{"formula": "Ga2Y", "sg": "P6/mmm, #191", "xc": "r²SCAN", "maximum phonon frequency ω_max at the Gamma point (no NAC) [1/cm]": 275, "min. optical phonon freq. [1/cm]": 51, "ν(Y) for oscillation in unison with its own images [1/cm]": 117}
{"formula": "zircon-type ThGeO4", "xc": "r²SCAN", "maximum phonon frequency ω_max at the Gamma point (no NAC) [1/cm]": 827, "total IR intensity per unit volume between 770 and 1250 cm⁻¹ [km/mol per Å³]": 0.00}
{"formula": "CrGdF6", "sg": "R-3, #148", "xc": "r²SCAN+U", "maximum phonon frequency ω_max at the Gamma point (no NAC) [1/cm]": 609, "fraction of the total IR intensity in the strongest line [%]": 50, "IIR of the most intense line [km/mol per formula unit]": 1452, "volume-normalized sum of all IR mode intensities [km/mol per Å³]": 23.99, "ν (strongest IR line) [1/cm]": 498}
{"formula": "RuTiBiO6", "sg": "P312, #149", "xc": "r²SCAN", "maximum phonon frequency ω_max at the Gamma point (no NAC) [1/cm]": 666, "fraction of the total IR intensity in the strongest line [%]": 34, "IIR of the most intense line [km/mol per formula unit]": 5665, "volume-normalized sum of all IR mode intensities [km/mol per Å³]": 148.52, "ν (strongest IR line) [1/cm]": 391}